DFT results

| compound | case | theory | remark | minimum energy thermochemically required for the reaction at 0 K [eV] |
|---|---|---|---|---|
| gas-phase ion-pair formation e⁻ + allyl → CH2=C=CH2⁺ + H⁻ + e⁻ | parent molecule: allyl radical | PBE0-D3(BJ)//ωB97X-D3(BJ) | not checked against measurements | 11.30 |
| dissociative electron ionisation of an isolated MoOBr3 molecule giving neutral MoBr3, O⁺ and 2 outgoing electrons | - | r2SCAN-D4//ωB97X-D3(BJ) | not checked against measurements | 20.03 |